First-principles data

When a slab model of the (110) surface of La1 Pt1 (thickness ≈ 13 Å) is calculated with DFT (r2SCAN), the calculated band gap Eg is 0.0 eV. We ran PBEsol+SOC on the Al1 Ba1 Pd1 Si2 (100) surface (No. 119) (t_film = 8.6 Å) and found that its calculated band gap Eg is 0.0 eV. We ran optB88-vdW on the Ge1 V5 (010) surface (No. 65) (t_film = 6.1 Å) and found that its calculated band gap Eg is 0.0 eV. We ran rVV10 on a 2D sheet of Se3 V2 (No. 12) (number of layers: 2) and found that its calculated band gap Eg is 0.0 eV. When the Al4 Cu5 (110) surface (No. 139) (t_film = 5.6 Å) is calculated with HISS, the calculated band gap Eg is 0.0 eV. We ran hybrid DFT (HSE06) on CsRb2Au3As2 (R-3m) and found that its calculated band gap Eg is 1.8 eV. We ran hybrid DFT (HSE06) on the Mn1 Nb2 Ta2 (001) surface (No. 139) (t_film = 8.1 Å) and found that its calculated band gap Eg is 0.0 eV. We ran r²SCAN+SOC on the Ba1 Pd1 Sr2 (001) surface (No. 63) (t_film = 10.4 Å) and found that its calculated band gap Eg is 0.0 eV. When I4 Li2 Sn1 (No. 12) is calculated with hybrid DFT (HSE06), the calculated band gap Eg is 2.5 eV. When the Br2 H1 Tl1 (100) surface (No. 140) (t_film = 3.7 Å) is calculated with HISS, the calculated band gap Eg is 4.3 eV. When F1 Li3 Te1 (No. 221) is calculated with TASK, the calculated band gap Eg is 5.0 eV. When the (10-10) surface of δ-Pd2Al3 (P-3m1) (7.3 Å film) is calculated with hybrid DFT (HSE06), the calculated band gap Eg is 0.0 eV. We ran HSEsol on Cu2 Ge2 Pr1 (No. 139) and found that its calculated band gap Eg is 0.0 eV. We ran hybrid DFT (HSE06) on Ag6 Se8 Sn1 Zr1 (No. 38) and found that its calculated band gap Eg is 0.0 eV. We ran hybrid DFT (HSE06) on the Cr4 Ni1 (001) surface (No. 69) (t_film = 9.9 Å) and found that its calculated band gap Eg is 0.0 eV. When Co4 P4 Se1 Te3 (No. 7) is calculated with evGW@r²SCAN, the calculated band gap Eg is 1.1 eV.